First-principles data

Crystal, Space group, Theory, Computed band gap [eV]
O8SnTi3, "Cmmm, orthorhombic", DFT-HSE06, 3.36